{"compound": "CaFeOSe", "space_group": "Cmc21", "system": "(010) surface, ending in Ca over Se", "method": "r2SCAN", "computed E_gap at the surface [eV]": 1.04}
{"compound": "Al3O3N", "space_group": "Pnma, no. 62", "system": "(100) facet, half a layer of AlON termination above Al2O2, AlON and Al2O2", "method": "r2SCAN", "computed E_gap at the surface [eV]": 2.56}
{"compound": "Sr2SnSbAs", "space_group": "P21/m, no. 11", "system": "(10-1) facet, Sn termination above Sb", "method": "r2SCAN+rVV10", "computed E_gap at the surface [eV]": 0.52}
{"compound": "NaPTeO5", "space_group": "P-1, no. 2", "system": "(10-1) facet, Na termination above O", "method": "r2SCAN", "computed E_gap at the surface [eV]": 4.28}
{"compound": "SrCaF4", "space_group": "R-3m, no. 166", "system": "(01-12) facet, 2 F termination above SrCa", "method": "r2SCAN", "computed E_gap at the surface [eV]": 7.22}
{"compound": "SrCuV2O7", "space_group": "Pnma, no. 62", "system": "(100) facet, O termination above O and V", "method": "r2SCAN", "computed E_gap at the surface [eV]": 1.05}
{"compound": "HgCd2S3", "space_group": "Cmc21", "system": "(100) surface, ending in CdS over HgS", "method": "r2SCAN+rVV10", "computed E_gap at the surface [eV]": 0.99}
{"compound": "As2Te2S", "space_group": "R-3m, no. 166", "system": "(10-14) facet, As termination above Te", "method": "r2SCAN+rVV10", "computed E_gap at the surface [eV]": 0.76}
{"compound": "dithorium oxide phosphate", "space_group": "Cmce, no. 64", "system": "(100) facet, 2 O termination above Th2O5P2", "method": "r2SCAN", "computed E_gap at the surface [eV]": 5.24}
{"compound": "BaCaSi", "space_group": "Pnma, no. 62", "system": "(100) facet, Ba termination above Ca", "method": "r2SCAN", "computed E_gap at the surface [eV]": 0.44}
{"compound": "B-vanadium(V) oxide", "space_group": "C2/c, no. 15", "system": "(100) facet, O termination above V", "method": "r2SCAN", "computed E_gap at the surface [eV]": 1.64}
{"compound": "SnP4O11", "space_group": "Cmce, no. 64", "system": "(110) facet, O (out of PO2) termination above PO (out of PO2) and PO2", "method": "r2SCAN", "computed E_gap at the surface [eV]": 3.57}
{"compound": "chromium trioxide", "space_group": "Ama2, no. 40", "system": "(100) facet, half a layer of CrO2 termination above O", "method": "r2SCAN+rVV10", "computed E_gap at the surface [eV]": 2.25}
{"compound": "hexagonal gallium(III) sulfide", "system": "(10-10) facet, Ga termination above Ga3S6", "method": "r2SCAN", "computed E_gap at the surface [eV]": 2.31}
{"compound": "Zn2OS", "space_group": "I-42d", "system": "(110) surface, ending in Zn over OS", "method": "r2SCAN", "computed E_gap at the surface [eV]": 1.72}
{"compound": "Rb3AuPb4", "space_group": "Pmmn, no. 59", "system": "(100) facet, Pb termination above Rb3AuPb2", "method": "r2SCAN", "computed E_gap at the surface [eV]": 0.28}
{"compound": "magnesium sesquicarbide", "space_group": "C2/m, no. 12", "system": "(20-1) facet, C termination above Mg, C and Mg", "method": "r2SCAN", "computed E_gap at the surface [eV]": 1.86}
{"compound": "CrSnGeO6", "space_group": "P42nm, no. 102", "system": "(100) facet, 2 O termination above O", "method": "r2SCAN+U", "computed E_gap at the surface [eV]": 0.21}
{"compound": "Ni9O10", "space_group": "P-1", "system": "(1-10) surface, ending in O over Ni, O, Ni and O", "method": "r2SCAN+U", "computed E_gap at the surface [eV]": 0.57}
{"compound": "fergusonite yttrium niobate", "system": "(110) facet, YO termination above O", "method": "r2SCAN", "computed E_gap at the surface [eV]": 4.14}
{"compound": "STO", "space_group": "P21/m, no. 11", "system": "(11-1) facet, O termination above 2 O", "method": "r2SCAN", "computed E_gap at the surface [eV]": 4.49}
{"compound": "β-lutetium pyrosilicate", "system": "(010) facet, Lu termination above 2 O", "method": "r2SCAN", "computed E_gap at the surface [eV]": 4.27}
{"compound": "NaCdSb", "space_group": "Pnma, no. 62", "system": "(100) facet, Na termination above Cd", "method": "r2SCAN+rVV10", "computed E_gap at the surface [eV]": 0.40}
{"compound": "BaSr3Ti4O12", "space_group": "I4mm, no. 107", "system": "(100) facet, half a layer of Ti4O8 termination above BaSr3O4", "method": "r2SCAN", "computed E_gap at the surface [eV]": 2.26}